Simulation summary

Within r²SCAN, an O atom (bonded to 4 In; 2.91 Å from the defect) at interstitial H (charge +1; as a hydroxyl; nearest metals Ga at 2.5 Å, In at 2.6 Å, In at 2.6 Å, In at 2.9 Å and In at 3.1 Å) in In-Ga-Zn oxide (amorphous, 5:1:3 metal atomic ratio) (remark: not checked against measurements; a learned potential made the glass; without the cell's charged background, about 0.2 eV higher per unit of positive charge; with the core hole its sign may differ) is found to have an initial-state O 1s binding energy relative to the average for oxygen in the defect-free film of 0.25 eV and an initial-state oxygen 1s core-electron binding energy minus that of the same atom without the defect of 0.05 eV.
the gas-phase dissociative electron attachment e⁻ + TeMePh → TeMe + Ph⁻ was studied in B2GP-PLYP-D3(BJ)//ωB97X-D3(BJ) (remark: not checked against measurements), where its thermodynamic energy threshold E_thr at 0 K equals 1.67 eV.
Within RPBE, a single W adatom on Cu(111) with Au in a quarter of its top layer (remark: not checked against measurements; the added element's arrangement is assumed) is found to have a hopping barrier along the easiest diffusion direction of 0.194 eV and an energy barrier for the exchange mechanism with a surface atom of 0.614 eV.
Within r²SCAN, interstitial Li at the As core of the 90° Shockley partial in BAs in F-43m (Burgers vector 1/6⟨112⟩, line along ⟨110⟩, glide plane (111), core structure: glide set, with the double-period reconstruction, one defect per 13.5 Å of line) is found to have a nearest-neighbor distance of Li at the dislocation core, charge state -2 of 2.23 angstrom, a net atomic charge of Li at the dislocation core from Löwdin population analysis, charge state -2 of 0.73 e, a Hirshfeld magnetic moment of Li at the dislocation core in charge state -2 of 0.01 μB, a core-centre distance of the minimum-energy site, charge -2 of 1.8 angstrom and a percentage excess in Voronoi volume, in the pristine core, at its preferred site in charge state -2 of 3.4 %.
Within harmonic transition-state theory on rev-vdW-DF2, H2* → 2 H* on cobalt/silicon-terminated CoSi(100) precovered with 8.5 chlorine atoms per square nanometre (surface cell area 1.17 nm²) (remark: this method missed its lab check on clean surfaces' barriers; the surface itself rearranges) is found to have a log10 kf(200 °C) in s⁻¹ of 11.4, a log10 kf(300 °C) in s⁻¹ of 11.7, a log10 kf(400 °C) in s⁻¹ of 11.9 and a lg(k_rev/s⁻¹) at 300 °C, site-normalised, unit coverages of 10.8.
La migration by the vacancy mechanism in VN in P-6m2 (on V's site, paired with a vacancy of V) was studied in PBEsol on r2SCAN geometries (remark: not checked against measurements; a structure wasn't relaxed in its final electronic state), where its solute–vacancy binding energy (positive = attractive) equals 2.37 eV.
gaseous SnH3(hmds) (name: (bis(trimethylsilyl)amido)trihydridotin) was studied in G0W0@ωB97X-D3(BJ)//ωB97X-D3(BJ) (remark: not checked against measurements), where its EB of occupied level 2 (numbered from the HOMO, degenerate levels grouped) equals 10.3 eV, its EB of occupied level 3 (numbered from the HOMO, degenerate levels grouped) equals 10.7 eV, its EB of occupied level 4 (numbered from the HOMO, degenerate levels grouped) equals 11.3 eV, its EB of occupied level 5 (numbered from the HOMO, degenerate levels grouped) equals 11.4 eV, its EB of occupied level 6 (numbered from the HOMO, degenerate levels grouped) equals 12.0 eV and its EB of occupied level 7 (numbered from the HOMO, degenerate levels grouped) equals 12.0 eV.
A hydroxyl's O at interstitial H (charge +1) in amorphous InGaZnO4 was studied in r2SCAN with a full core hole (remark: such values missed their lab check; a learned potential made the glass; some sites aren't minima in HSE06; some sites include a lasting rearrangement of the glass), where its centroid of the O K-edge X-ray absorption spectrum from 528 to 548 eV, broadened by 1 eV, aligned to the experimental peak of ZnO and averaged over the 9 O sites coordinated by 1 In and 1 Ga equals 539.51 eV, its centroid of the O K-edge X-ray absorption spectrum from 528 to 548 eV, broadened by 1 eV, aligned to the experimental peak of ZnO and averaged over the 12 O sites coordinated by 1 In and 2 Zn equals 539.44 eV, its O K-edge XAS onset shift vs. the same atom without the defect (mean of 66 sites) equals 1.86 eV and its lowest value over 66 sites of the oxygen K-edge X-ray absorption onset shift, referenced to the same atom without the defect equals 1.07 eV.
Within ωB97M-V//ωB97X-D3(BJ), the gas-phase dissociative ionization e⁻ + YH(NEtMe)2 → YH(NEtMe)⁺ (rearranged) + NEtMe + 2 e⁻ (remark: not checked against measurements) is found to have a thermodynamic energy threshold E_thr at 0 K of 9.04 eV.
An interstitial Mg atom (Mg_i) in pentatitanium trisilicide (Ti5Si3) in No. 193 was studied in r²SCAN (remark: not checked against measurements), where its solution energy of Mg relative to bulk Mg equals 2.86 eV.
Within RPBE on r2SCAN geometries, Ag migration by the vacancy mechanism in Ru2Al3 in I4/mmm (on Al's site, paired with a vacancy of Al) (remark: not checked against measurements) is found to have a solute–vacancy binding energy (positive = attractive) of 0.22 eV.
TiI4 on the Si-terminated TiSi2(111) slab (Strukturbericht C54, initial H adatom density 17.6 per nm²) (surface cell area 1.36 nm²) was studied in RPBE//rev-vdW-DF2 (remark: the same calculation in rev-vdW-DF2 missed its lab check on clean surfaces; the surface itself rearranges; it may split as it lands; the layer has a lower arrangement that the search missed; the search may have missed a lower arrangement of the layer; may include a further rebuilding of the surface), where its Ead (negative = bound) equals 0.54 eV.
Within RPBE ΔSCF on r2SCAN+rVV10 geometries, a Cl atom (bonded to Si, and to Ti of the surface; one of 2 alike) of intact adsorbed SiMe2Cl2 on bare TiN(100) (coverage 0.86 per nm²) (remark: its lab check passed, but had no case like this; partly dissociated, with a bond stretched by over 18%; at best metastable, as a reacted form is lower) is found to have a Cl 2p3/2 binding energy (referenced to the Fermi level, calibrated to one measured line) of 199.25 eV.
The etch step (*O)SiCl3 + Cl2(g) → *OCl + SiCl4(g) (Cl2 breaking the last Si-O back bond; once the site has reacted with 2 HCl) on a-SiO2 (4.1 OH/nm²) (Si site with initial bond lengths Si-O 1.61 Å and Si-Cl 2.01, 2.03, 2.04 Å, breaking the 1.61 Å bond, 1.45 nm² cell) was studied in RPBE//r2SCAN+rVV10 (remark: not checked against measurements; one patch of a glass that a learned potential made; one site of one small amorphous model; the surface is metastable, as it has a lower form), where its adsorption energy E_ads before reaction (negative = exothermic) equals 0.07 eV, its energy of the separated products relative to the separated reactants equals 1.06 eV, its net energy change from separated reactants to separated products at the best site located equals 1.00 eV, its energy change on forming the adsorbed products from the separated reactants equals 1.25 eV and its E_des of the gaseous product equals -0.18 eV.
The etch step (*N)SiCl3 + HF(g) → *NH + SiCl3F(g) (HF breaking the last Si-N back bond; once the site has reacted with 2 HCl) on β-Si3N4(0001) with 6.0 Cl and 6.0 NH per nm² (1.50 nm² cell) was studied in HSE06-D3(BJ)//r2SCAN+rVV10 (remark: includes the strain of a crowded layer; one edge is a state of the slab's back), where its bottom of the slab's unoccupied states relative to vacuum at the end of the step, with any evolved gas removed equals -1.90 eV.
Within r2SCAN+rVV10, zinc-blende-type GaN alloyed with Zn and W at cation fractions of 12.5% and 4.17%, respectively (fully relaxed Ga40Zn6W2N48 supercell, one special quasi-random structure) is found to have a Bader charge of Ga (average) of 1.65 e, a Bader charge of Zn (average) of 1.10 e, a Bader charge of W (average) of 2.47 e and a Bader charge of N (average) of -1.62 e.
InGaZnO4 (R3m) with W on 4% of the Zn sites (4.9×10²⁰ cm⁻³) (crystal with Ga and Zn in separate layers, periodic array of neutral dopants, at the undoped r2SCAN lattice, a competing form, site symmetry m) was studied in r²SCAN (remark: not checked against measurements), where its energy above the ground-state defect configuration with 3m site symmetry equals 0.76 eV, its mean bond distance between the tungsten atom and its first neighbours equals 1.980 angstrom, its distance from W to its closest neighboring atom equals 1.817 angstrom, its maximum nearest-neighbour distance of W equals 2.182 angstrom and its W offset from the regular lattice position equals 0.19 angstrom.
Within r2SCAN+rVV10 with HSE06 band edges + a polaron self-interaction correction, a substitutional K impurity at the Al site (K_Al) in In3AlAs4 in No. 215 (ordered structure, atoms exchanged with the bulk elements) (remark: not converged with the cell's size; not checked against measurements) is found to have a formation energy with the Fermi level at midgap of 2.84 eV and an equilibrium charge state for a mid-gap Fermi level of -1 e.
Within r2SCAN-D4//ωB97X-D3(BJ), the gas-phase silylation Co(acac)2 + Si2H6 → Co(SiH3)(acac) + SiH3OC(CH3)(CHC(CH3)(O)) (acac: acetylacetonate) (remark: not checked against measurements; the saddle lies below the separated products) is found to have a ΔH_act at 298 K (quartet PES, separated reactants as zero) of 97.6 kJ/mol.
Within LAK on r2SCAN geometries, a Ga atom (bonded to 4 O; 3.07 Å from the defect) at an O vacancy (charge +2; the missing O was bonded to 2 Ga and 1 Zn; nearest metals Zn at 1.7 Å, Ga at 2.2 Å, Ga at 2.6 Å, Ga at 3.1 Å and Zn at 3.1 Å) in gallium zinc oxide (amorphous, 2 Ga per 1 Zn) (remark: such values missed their lab check; a learned potential made the glass; includes a lasting rearrangement of the glass) is found to have a NQCC C_Q for Ga-71 of -11.8 MHz.
An Au–Sb defect pair (Au_Si–Sb_Si) in diamond cubic elemental silicon (charge -1, spin 1/2, about Cs symmetry, nucleus: Si with 4 Si at 2.36 to 2.37 Å, 3.8 Å from the atom with the most spin, mean of 2 alike) was studied in HSE06 (remark: the isotropic part lacks core polarization), where its weakest principal silicon-29 hyperfine coupling equals -19.0 MHz, its intermediate-magnitude principal value of the ²⁹Si hyperfine tensor equals -20.7 MHz and its largest-magnitude principal value of the ²⁹Si hyperfine tensor equals -31.2 MHz.
Within harmonic transition-state theory on r2SCAN+rVV10//rev-vdW-DF2, the splitting of surface-bound CH3CH2I into surface-bound C2H5 and I on the ruthenium (0001) surface already carrying 1.9 ethylcyclopentadienyl ligands per square nanometer (surface cell area 1.59 nm²) (remark: the same calculation in rev-vdW-DF2 missed its lab check on clean surfaces' barriers; further bonds break past the saddle) is found to have a log10 kf(200 °C) in s⁻¹ of 11.5, a log10 kf(300 °C) in s⁻¹ of 11.8, a log10 kf(400 °C) in s⁻¹ of 11.9 and a lg(k_rev/s⁻¹) at 300 °C, site-normalised, unit coverages of -1.9.
Within HSE06-D3(BJ)//r2SCAN+rVV10, the etch step (*Si)CH3 + *Si-H → *Si-*Si + CH4(g) (CH4 leaving, with a neighbour's H; once the site has reacted with 2 H2) on (000-1)-oriented 4H-SiC in which every outermost carbon atom carries one hydrogen atom (0.98 nm² surface cell) (remark: r2SCAN+rVV10 missed its lab check on desorption; may include the relief of strain in an etched pit; on the hexagonally stacked one of this polytype's two terraces; other bonds change too) is found to have a ΔE_rxn (to separated products) of -0.65 eV and an E_des of the gaseous product of 0.19 eV.
Within r2SCAN ΔSCF on r2SCAN+rVV10 geometries, a C atom (bonded to 3 H and C; one of 2 alike) of intact adsorbed Ru(EtCp)2 on clean (10-10) surface of AlN (surface coverage 0.59 nm⁻²) (remark: its lab check passed, but had no case like this; partly dissociated, with a bond stretched by over 18%) is found to have a BE(C 1s) relative to E_vac of the surface prior to adsorption (single-line experimental calibration) of 290.31 eV.